Calculated properties

With r2SCAN-D4/SMD//B3LYP-D4, we obtain for the aqueous reaction in which the HO2⁻ anion oxidizes the silicon–germanium bond of the SiGe model cluster Si(GeH3)(OH)2-GeH3 (6 extra explicit H2O, [etchant] = 1 M, multistep oxidation pathway) (remark: this method missed its lab check; ωB97M-V's barriers for Ge and SiGe are far above those from measured etch rates) a Gibbs energy barrier at 25 °C (largest rise from the reactants or any minimum reached first) of 41.8 kJ/mol and a log10 of the Eyring rate per bond in s⁻¹ (25 °C, 1 mol/L of etchant) of 5.5.
Calculations on F⁻ attack on a Si(OH)2F-OSiH3 cluster representing SiO2 with Si–O bond rupture in aqueous medium (with 2 extra explicit water molecules and 1 M etchant, via an associative route) with DLPNO-CCSD(T)/CBS//B3LYP-D4 plus ωB97M-V/SMD solvation (remark: this method missed its lab check) yield a Gibbs energy barrier at 25 °C (largest rise from the reactants or any minimum reached first) of 54.5 kJ/mol and a log10 of the Eyring rate per bond in s⁻¹ (25 °C, 1 mol/L of etchant) of 3.2.
Calculations on aqueous-phase scission of the scandium–nitrogen bond in Sc(OH)F(H2O)-NHSc(OH)2(H2O) (a molecular model for ScN) by the OH⁻ ion (microsolvated by 3 additional H2O, c(etchant) = 1 mol/L, bond hydrolysis) with PBE0-D3(BJ)/SMD//B3LYP-D4 (remark: this method missed its lab check; the metal has fewer neighbors than in many solids, so may react far more easily than its film; the metal may hold too few waters; ωB97M-V's barriers on metals are below measured ones; forms with a further bridge, which can be much lower, were left out) yield a Gibbs energy barrier at 25 °C (largest rise from the reactants or any minimum reached first) of 48.6 kJ/mol and a log10 of the Eyring rate per bond in s⁻¹ (25 °C, 1 mol/L of etchant) of 4.3.
With PBE0-D3(BJ)/SMD//B3LYP-D4, we obtain for aqueous-phase H2SO5 oxidation of the Ge-H bond in the GeH2(GeH3)-H cluster model of Ge (3 extra waters included explicitly, relative to the preassociated etchant at 1 M, single-step oxidation path) (remark: this method missed its lab check; B3LYP-D4 and ωB97M-V disagree, so the saddle may be misplaced; ωB97M-V's barriers for Ge and SiGe are far above those from measured etch rates) a Gibbs energy barrier at 25 °C (largest rise from the reactants or any minimum reached first) of 90.7 kJ/mol and a log10 of the Eyring rate per bond in s⁻¹ (25 °C, 1 mol/L of preassociated etchant) of -3.1.